DFT results

| compound | symmetry | case | method | remark | result |
|---|---|---|---|---|---|
| Ta substituting for one Si atom at a depth of 0.4 Å in Sc-terminated ScSi(010) | - | axes c < a < b | r2SCAN+rVV10 on rescaled rev-vdW-DF2 geometries | the same calculation in rev-vdW-DF2 missed its lab check on pure metals | substitutional energy of Ta at the Si site (μ_Ta and μ_Si from the pure solids) 3.91 eV |
| 2H-MoS2 (P63/mmc) with Nb on 3.12% of the Mo sites (5.8×10²⁰ cm⁻³) | - | bulk layered crystal, periodic array of neutral dopants, at the undoped r2SCAN+rVV10 lattice, no spin-orbit coupling | LAK on r2SCAN+rVV10 geometries | not checked against measurements | hole Fermi energy Ev − EF of the undoped host at equal hole density in the rigid-band approximation 0.324 eV; density of states at the Fermi energy for a rigid-band model of the pristine host with equal hole density 2.9e+21 per eV per cm³ |
| Pt | Fm-3m | In_Pt at the 1/2⟨110⟩ edge dislocation, Burgers vector 1/2⟨110⟩, line along ⟨112⟩, glide plane (111), one defect per 9.6 Å of line | GGA-PBEsol | - | distance between In and its closest neighboring atom at the core 2.66 Å; Löwdin atomic charge of In at the dislocation core -0.63 e; core-centre distance of the minimum-energy site 1.4 Å; excess Voronoi volume of its most stable site in the clean dislocation core 8.3 % |
| gas-phase protolysis Cu(P(CH3)3)Cp + HCOOH → Cu(P(CH3)3)(HCOO) + CpH | - | - | PW6B95-D3(BJ)//ωB97X-D3(BJ) | the same calculation in ωB97M-V missed its lab check on transition metals' reaction enthalpies | enthalpy change of the reaction at 298 K 9.0 kJ/mol |
| amorphous indium zinc oxide with an atomic In:Zn ratio of 2:1 | - | In atom (neighbours O at 2.16, 2.23, 2.23, 2.27 and 2.31 Å; H at 1.86 Å; nearest metal Zn at 3.19 Å; 1.86 Å from the defect) at an O vacancy holding two H (charge +2; as one H on metal and a hydroxyl; the missing O was bonded to 2 In and 2 Zn; nearest metals Zn at 2.2 Å, In at 2.2 Å, Zn at 2.3 Å, In at 2.6 Å and In at 2.9 Å) | HSE06 on r2SCAN geometries | such values missed their lab check, which had only other elements; a learned potential made the glass; includes a lasting rearrangement of the glass | ¹¹⁵In quadrupolar coupling constant C_Q -190 MHz; electric field gradient asymmetry parameter 0.83 |
| diffusion of subsurface O toward the Co/Si-terminated CoSi2(110) surface | - | 1.2 O atoms/nm², from its most stable site 2.15 to 4.3 Å deep to that up to 2.15 Å deep | rev-vdW-DF2 | not checked against measurements; not the effective barrier, as the route passes a lower minimum that would trap the atom | transition-state energy relative to the initial state, excluding zero-point energy 0.73 eV |
| cubic diamond (C) | - | In substitutional (In(C)), charge +1, spin 1, about C3v symmetry | PBEsol on HSE06 geometries | such values missed their lab check; not corrected for spin contamination | spin-spin contribution to the zero-field splitting D 1343 MHz; magnitude of the spin-spin contribution to the fine-structure parameter E 0.00 MHz |
| amorphous 2:1:3 indium-gallium-zinc oxide | - | Zn atom (bonded to 4 O; 3.72 Å from the defect) at interstitial H (charge -1; as a hydroxyl; nearest metals Zn at 2.1 Å, Zn at 2.3 Å, Zn at 2.4 Å, In at 2.5 Å and In at 2.7 Å) | r²SCAN | not checked against measurements; a learned potential made the glass; the structure isn't a minimum in HSE06; metals trap two of the electrons, and in HSE06 such forms are almost never as stable as charge +1; includes a lasting rearrangement of the glass; without the cell's charged background, about 0.2 eV higher per unit of positive charge; with the core hole its sign may differ | initial-state Zn 1s core-level binding energy shift relative to the Zn average in the defect-free film -0.45 eV; initial-state chemical shift of the Zn 1s XPS binding energy from the same atom's defect-free value -0.01 eV |
| luzonite Ga0.75Al0.25As | - | C in an interstitial position (C(i)), an ordered alloy, with the pure elements as reservoirs | r2SCAN with HSE06 band edges | a lower state may be missing; not checked against measurements | formation energy for EF in the middle of the band gap 4.59 eV; q minimizing the formation energy E_f(q) at EF = Eg/2 above the VBM 0.00 e |
| ruthenium silicide (RuSi) | Pm-3m | Sc on the Ru site (Sc(Ru)), rich limits set by the pure elements or spontaneous vacancies, ignoring other compounds | optB86b-vdW on r2SCAN geometries | not checked against measurements; may not be converged with the cell's size | solution energy of Sc under Ru-rich conditions, relative to bulk Sc 1.06 eV; solution energy of Sc under Si-rich conditions, relative to bulk Sc 0.46 eV |
| intermetallic Ru2Al3 | I4/mmm | vacancy-mediated migration of Ta, on Al's site, paired with a vacancy of Al, rich limits set by the pure elements or spontaneous vacancies, ignoring other compounds | RPBE on r2SCAN geometries | the same calculation in r2SCAN missed its lab check; a lower, disordered structure isn't counted; diffusion in real samples may be far faster | activation energy of diffusion with equilibrium vacancies, Ru-rich 3.05 eV; activation energy of diffusion with equilibrium vacancies, Al-rich 4.18 eV |
| borophosphosilicate glass (Si28B6P4O75, B:P:Si = 3:2:14) | - | reaction Si-O + HBr → Si-Br + H-O of one molecule with one Si-O bond, at one 1.62 Å bond picked for a low transition state, with the attacked Si bonded to 4 O, and the leaving O to 2 Si at an angle of 137° to the bond | PBE0-D3(BJ) on r2SCAN+rVV10 geometries | not checked against measurements; the glass is a bond-switching model | energy of the pre-reaction complex relative to the gas-phase molecule and the bare glass -0.40 eV |
| polar orthorhombic (Pca21) HfO2 with Y on 3.12% of the cation sites and P on 3.12% of the cation sites | - | stress-free, one quasi-random Hf30YPO64 cell, uniform polarization reversal with the polar and spacer layers swapping roles | GGA-PBEsol | the same calculation in r2SCAN+rVV10 missed its lab check; another path to the same state is lower; real films switch at far lower fields | intrinsic coercive field from the maximum slope of the switching path, forward 16.9 MV/cm; homogeneous-switching coercive field from the path's steepest slope, backward 18.8 MV/cm |
| monoclinic HfO2 | - | C–Si defect pair (C(O)–Si(Hf)), charge -1, spin 1/2, on the O site with 4 Hf at a mean 2.20 Å, about C1 symmetry, nucleus: O with 1 Si at 1.66 Å and 2 Hf at 2.06 to 2.14 Å, 2.74 Å from the atom with the most spin | HSE06 | this charge is never the stable one | isotropic ¹⁷O HFCC -6.54 MHz; ¹⁷O dipolar hyperfine coupling T (A∥ = a_iso + 2T) -2.28 MHz; ¹⁷O nuclear quadrupole coupling e²Qq/h -2.25 MHz; asymmetry parameter η 0.58; N↑ − N↓ in the atom's Voronoi cell 0.014 electrons; Ns↑ − Ns↓ in the atom's PAW sphere 0.001 electrons |
| migration of interstitial O along the Σ3 (111) symmetric tilt grain boundary about [1-10] in CsCl-structured RhAl | - | - | r²SCAN | not checked against measurements | migration barrier in the easiest direction minus the bulk's, plus the segregation energy -1.17 eV |
| amorphous 3:2:1 indium-gallium-zinc oxide | - | In atom (bonded to 5 O at 2.07 to 2.32 Å), defect-free, quenched sample 6 | r²SCAN | such values missed their lab check, which had only other elements; a learned potential made the glass | ¹¹⁵In quadrupolar coupling constant C_Q 268 MHz; electric field gradient asymmetry parameter 0.56 |
| baddeleyite (ZrO2) | - | C–Ca defect pair (C(O)–Ca(Zr)), charge +4, at a 3-fold site of O, C1 symmetry, local vibrational mode: the 3rd highest of 4, mostly of atoms other than the defect's C | RPBE at r2SCAN's lattice | its lab check passed, but had no case like this | harmonic vibrational frequency 1071 1/cm |
| glassy Ga2O3 | - | Ga atom (bonded to 4 O; 2.66 Å from the defect) at an O vacancy holding one H (charge +1; as H on metal; the missing O was bonded to 3 Ga; nearest metals Ga at 1.9 Å, Ga at 2.2 Å, Ga at 2.6 Å, Ga at 2.7 Å and Ga at 2.9 Å) | r²SCAN | such values missed their lab check; a learned potential made the glass | C_Q(⁷¹Ga) 9.4 MHz; electric field gradient asymmetry parameter 0.45 |
| hydroxylated α-Al2O3(0001) surface bearing 15.3 bridging OH per nm² | - | reaction O-H* + BMe3 → O-BMe2* + CH4 (first ligand exchange), 1.37 nm² cell | rev-vdW-DF2//r2SCAN+rVV10 | not checked against measurements | energy of adsorption of the unreacted species (exothermic taken as negative) -0.48 eV; reaction energy from separated reactants to separated products -1.24 eV; energy change on going from infinitely separated reactants to surface-bound products, before any desorb -1.42 eV; ΔE_des (gaseous product) 0.18 eV |
| I in place of one Ni atom 3.3 Å below the Ni/Si-terminated NiSi(010) surface | - | axes b < a < c | r2SCAN+rVV10 on rescaled rev-vdW-DF2 geometries | the same calculation in rev-vdW-DF2 missed its lab check on pure metals; metastable, as a structure with a displaced host atom lies over 1 eV lower | formation energy of substitutional I on the Ni site, with μ_I from gas-phase HI − ½ H2 and μ_Ni from ferromagnetic bulk Ni 6.42 eV |
| COOH adsorbed on Ru(0001) precovered with 1.3 dmbd per nm² | - | 1.59 nm² cell, dmbd: 2,3-dimethylbutadiene | RPBE//rev-vdW-DF2 | the same calculation in rev-vdW-DF2 missed its lab check on clean surfaces; the clean surface's cell may differ in width | change in adsorption energy relative to the clean surface (positive = weaker binding) -0.02 eV |
| dysprosium oxide (Dy2O3) | Ia-3 | Pt in an interstitial position (Pt(i)) | r2SCAN with HSE06 band edges | a lower state may be missing; such peaks were too low in GaN | emission peak energy for radiative electron capture in charge state +2 1.11 eV |
| amorphous In-Ga-Zn oxide (In:Ga:Zn = 1:3:6) | - | 15 O atoms (those within 4 Å of the defect) at an O vacancy with one H 2.5 Å away (charge -1; as H on metal; the missing O was bonded to 1 Ga and 2 Zn; the metals nearest to the vacant site are Zn at 1.3 Å, Ga at 1.7 Å, Ga at 2.8 Å, Zn at 2.9 Å and Zn at 3.4 Å) | r²SCAN | not checked against measurements; a learned potential made the glass; metals trap two of the electrons, and in HSE06 such forms are almost never as stable as charge +1; without the cell's charged background, about 0.2 eV higher per unit of positive charge | mean initial-state chemical shift in O 1s binding energy with respect to the same sites in the defect-free host -0.11 eV |
| F⁻(aq) with NH4⁺(aq) cleaving the Si-Si bond of SiF2-Si on an edge of a ten-atom silicon cluster capped with H modelling a (100) surface | - | 3 further explicit waters, etchant at 1 mol/L, its parts already together, associative path | PBE0-D3(BJ)/SMD//B3LYP-D4 | this method missed its lab check; in ωB97M-V/SMD it lies below a neighboring minimum, so is no barrier from that side | ΔG‡ for Si-O bond formation via TS3 measured from the separated reactants at 25 °C 48.7 kJ/mol |